Calculated properties

Formula  Symmetry  System  Functional  Shear modulus of elasticity [GPa]  Young's modulus E [GPa]
RbAu3P6  P2/m  -  r²SCAN  16  40
trigonal Sr2MgS3  P-3m1, trigonal  -  r2SCAN+rVV10  35  88
Ni3Sn-type Mg0.75Cd0.25  -  -  r²SCAN  26  65
cubic IrBe  Pm-3m, cubic  -  PBE  134.2  343
orthorhombic RbAlGe2O6  Cmcm, orthorhombic  -  r2SCAN+rVV10  40  102
cubic MoTc  Pm-3m, cubic  -  r²SCAN  108  290
cubic FeScF6  Fm-3m, cubic  -  r²SCAN  47  123
Li2CuNbO4  Cmcm  no spin  r²SCAN  22  59
monoclinic NiAuSnBi  P21/m, monoclinic  -  r²SCAN  32  87
monoclinic CuAlO(PO4)  C2/m, monoclinic  -  r²SCAN  50  125
rhombohedral TlAl(CO3)2  R-3, rhombohedral  -  r²SCAN  37  95
hexagonal CaNi2Si  P63/mmc, hexagonal  -  r²SCAN  43  112
rhombohedral Ce2FeCo3  R-3m, rhombohedral  no spin  PBE  18  52
trigonal MgAl2Ge2  P-3m1, trigonal  -  r²SCAN  39.9  100
CsAlMo2O8  P-3  -  r²SCAN  19.7  42
tetragonal Ce2Co2In  P4/mbm, tetragonal  -  r²SCAN  33.2  86
rhombohedral KCoPt3O8  R-3m, rhombohedral  -  r²SCAN  30  76
tetragonal FeAsO4 (iron(III) arsenate)  P-421m, tetragonal  -  r2SCAN+U  118  299
trigonal Mg3Ni2Cu3Sb3  P3m1, trigonal  -  r²SCAN  23  63
rhombohedral MgIn3  R-3m, rhombohedral  -  PBE  4  10
trigonal Eu2MgH6  P-3m1, trigonal  -  r²SCAN  43  101
layered lithium chromite  R-3m, rhombohedral  -  r2SCAN+U  87  216
Zr2NiSiP  P63/mmc  -  r²SCAN  76.9  198
hexagonal ScRuAs  P-62m, hexagonal  -  r2SCAN+rVV10  92  234